GGA-PBEsol run on MgCoNi2C (P4/mmm), +4.5% shear strain between [100] and [001] finished: theoretical band gap E_g = 0.00 eV
r²SCAN run on Au2Cu2In3Sn (Pmm2), +2% biaxial strain in the (010) plane finished: theoretical band gap E_g = 0.00 eV
PW91 run on Sc4AlN5 (R-3m) finished: theoretical band gap E_g = 0.16 eV
HSE06@PBE run on Sn2GeSi3N8 (Pm), -3% biaxial strain in the (001) plane finished: theoretical band gap E_g = 3.34 eV
PBE+D3(BJ) run on BiSbS3 (R3m) finished: theoretical band gap E_g = 0.39 eV
WC run on Ga3PAs2 (Cm) finished: theoretical band gap E_g = 0.73 eV
LDA run on silver antimony selenide (AgSbSe2) (P3m1), at 4 GPa (remark: doubtful: the gap is so narrow that the bands may be crossed or inverted) finished: theoretical band gap E_g = 0.05 eV [expt.: AgSbSe2 (Fm-3m) at ambient pressure: band gap 0.58 eV (298 K)]
PBE+D3(BJ) run on zinc-blende ZnTe, +0.8% biaxial strain in the (001) plane finished: theoretical band gap E_g = 1.24 eV [expt.: unstrained ZnTe (F-43m): band gap 2.26 eV (bulk)]
rVV10 run on KTaO3 (Pm-3m), -3% uniaxial strain along [111] finished: theoretical band gap E_g = 2.07 eV [expt.: unstrained KTaO3 (cubic perovskite, Pm-3m): band gap 3.65 eV (77 K, second of two analyses of same data, Faraday effect)]
HSE06@PBE run on Cs2PbCdCl6 (P4/mmm), +1% biaxial strain in the (001) plane, other dimensions held finished: theoretical band gap E_g = 2.05 eV
AM05 run on TiRuSb (F-43m), on the lattice of TiNiSb finished: theoretical band gap E_g = 0.00 eV
GGA-PBE run on Sc2InGaO6 (R3) finished: theoretical band gap E_g = 3.37 eV
RPBE run on TiMoSi4 (Amm2) finished: theoretical band gap E_g = 0.00 eV
optB88-vdW run on Au3Ag4In5 (Cm) finished: theoretical band gap E_g = 0.00 eV
r2SCAN+rVV10 run on bismuth monobromide (BiBr) (C2/m), on the lattice of BiI finished: theoretical band gap E_g = 0.82 eV
PBE0 run on HfTiI8 (P2), +1% uniaxial strain along [010] finished: theoretical band gap E_g = 2.55 eV